According to hybrid DFT (HSE06), iron at the gallium position next to zirconium at the gallium position in β-Ga2O3 (C2/m) (lowest-energy configuration for each charge state) (remark: not checked against measurements) has a (0/+) donor level above the valence band of 3.17 eV, a linear pressure coefficient of ε(+1/0) − E_VBM of 18 meV/GPa and a d(EC − ET)/dp, +1/0 level of 28 meV/GPa.
At the DFT (r2SCAN) level, InAlP2 in the P-4m2 structure with 12.5% Ge occupancy of the Al sublattice (1.4×10²¹ cm⁻³) (ordered alloy phase, periodic dopants in the neutral charge state, undoped r2SCAN lattice vectors, spin-orbit effects omitted) (remark: not checked against measurements) shows a CBM weight on Ge of 4.8 % and a CB edge exchange splitting (minority spin minus majority spin) of 0.027 eV.
At the r2SCAN+rVV10//rev-vdW-DF2 level, the reaction Ni(CH2CHCH2)2(g) + 4 chd(g) → Ni(s) + 4 C6H6(g) + 3 C2H4(g) + 3 H2(g) (chd: 1,3-cyclohexadiene) (remark: this method missed its lab check, putting depositions too far uphill) shows an electronic energy of reaction of -0.74 eV, a ΔG_rxn (200 °C, each gas at 1 bar) of -4.48 eV, a ΔG_rxn (300 °C, each gas at 1 bar) of -5.11 eV and a ΔG_rxn (400 °C, each gas at 1 bar) of -5.75 eV.
At the r2SCAN on HSE06 geometries level, titanium at the silicon position next to the carbon self-interstitial in 4H-SiC (4H polytype, charge -1, spin 1/2, on the quasi-cubic site of Si, about Cs symmetry, nucleus: Si with 4 C at 1.85 to 1.90 Å, 2.89 Å from the atom with the most spin, mean of 2 alike) (remark: the isotropic part lacks core polarization) shows a ²⁹Si Fermi contact term of -22.2 MHz and a silicon-29 dipolar hyperfine coupling constant (A∥ − A_iso)/2 of -0.72 MHz.
According to LAK on r2SCAN geometries, an In atom (neighbours O at 2.08, 2.11, 2.14, 2.17 and 2.20 Å; nearest metal Zn at 3.06 Å; 4.86 Å from the defect) at an O vacancy with one H 2.7 Å away (charge 0; as H on metal; the missing O was bonded to 2 In and 2 Zn; the metals nearest to the vacant site are In at 2.0 Å, Zn at 2.0 Å, In at 2.2 Å, Zn at 2.7 Å and Ga at 3.6 Å) in a-In–Ga–Zn–O with cation ratio In:Ga:Zn = 5:1:6 (remark: not checked against measurements; a learned potential made the glass; the isotropic part lacks core polarization; this form is never the stable one in HSE06) has an isotropic part of the ¹¹⁵In hyperfine tensor of 23.3 MHz, an A_min(¹¹⁵In) (hyperfine principal value of smallest magnitude) of 22.1 MHz, a principal hyperfine parameter Aii of ¹¹⁵In (second largest in magnitude) of 22.2 MHz and a largest-magnitude principal value of the ¹¹⁵In hyperfine tensor of 25.5 MHz.
According to BEEF-vdW + harmonic transition-state theory on rescaled rev-vdW-DF2 geometries and vibrations, out-diffusion of C at the γ-TiAl(110) surface terminated by Al (indices of the four-atom cell, 1.5 C atoms/nm², from its most stable site 2.15 to 5 Å deep to that up to 2.15 Å deep) (remark: not checked against measurements; a whole plane shifted sideways, so it may depend on the slab's size) has a log₁₀[k(200 °C)/s⁻¹] of -11.0, a log₁₀[k(300 °C)/s⁻¹] of -6.7 and a log₁₀[k(400 °C)/s⁻¹] of -3.8.
At the ωB97M-V/C-PCM//B3LYP-D4 level, the aqueous cleavage of the Si-P bond of SiH2(OH)-PH2 (a cluster model of phosphorus-doped silicon) by HF with H3O⁺ (3 further explicit waters, etchant at 1 mol/L, its parts already together, associative path) (remark: this method missed its lab check) shows a Gibbs energy of the fourth transition state relative to the separated reactants (Si-P breaks, Si-O breaks and H transfer, 25 °C) of -23.4 kJ/mol and a Gibbs free energy of the product complex relative to the separated reactants at 25 °C of -77.4 kJ mol⁻¹.
At the PBE0-D3(BJ)/SMD//B3LYP-D4 with no outer waters level, the formation of [Ce(C6H4NO2)(H2O)7]²⁺ from [Ce(H2O)8]³⁺ and C6H4NO2⁻ in aqueous solution with release of H2O (ligand, in any protonation state: picolinate) (remark: the same calculation in ωB97M-V/SMD missed its lab check; the method's mean absolute error on like measurements is 10.0 log units) shows a log10 of the stability constant at 25 °C of 8.1.
According to harmonic transition-state theory on RPBE//rev-vdW-DF2, the reaction Rh(EtCp)(chd)* → Rh(EtCp)* + chd* on Rh(111) precovered with 10.2 H per nm² (1.57 nm² cell, chd: 1,3-cyclohexadiene) (remark: DFT didn't follow the whole path; may be too fast, as any rise to the separated fragments isn't counted; the reactant is unbound in this method, so this means little) has a 200 °C forward rate constant, log10(k/s⁻¹) of -27.3, a 300 °C forward rate constant, log10(k/s⁻¹) of -20.8 and a 400 °C forward rate constant, log10(k/s⁻¹) of -16.1.
At the HSE06+D3(BJ)//r2SCAN+rVV10 level, a cluster of 6 bismuth atoms on the otherwise adsorbate-free (110) face of rutile TiO2 (best structure from the search, no reaction with the substrate) (remark: the same calculation in r2SCAN+rVV10 missed its lab check; the program warned about an electronic state; depends on the slab's thickness) shows an Eb = [n E_adatom/slab − E_cluster/slab − (n − 1) E_slab]/n of 1.21 eV, a per-atom atomisation energy of the adsorbed cluster into gas-phase atoms, leaving the clean slab of 2.38 eV and an energy to split into supported clusters of 4 and 2 atoms of 0.63 eV.
According to DD-PBE0 on HSE06 geometries, an iron interstitial defect in Ge (at the measured lattice, charge +1, spin 3/2, about C3v symmetry, nucleus: Ge with 4 Ge at 2.43 to 2.44 Å, 4.99 Å from the atom with the most spin) (remark: the isotropic part lacks core polarization) has an isotropic hyperfine coupling A_iso of the ⁷³Ge nucleus of -1.81 MHz and a ⁷³Ge axial hyperfine parameter b (defined by A∥ = a + 2b) of -0.57 MHz.
According to DFT (r2SCAN), substitutional C on the Si site near the interface of nitrided SiO2 on 4H-SiC(11-20) (2.3 Å into the 4H-SiC from interface 1) (remark: one site in one model; one charge is only metastable; the same calculation in HSE06 missed its lab check) has a trap energy ET − EV for the +1/0 transition, with EV of 4H-SiC of -0.49 eV, a trap energy ET − EV for the 0/-1 transition, with EV of 4H-SiC of 2.80 eV, a trap energy ET − EV for the 0/-2 transition, with EV of 4H-SiC of 2.90 eV and a trap energy ET − EV for the -1/-2 transition, with EV of 4H-SiC of 3.00 eV.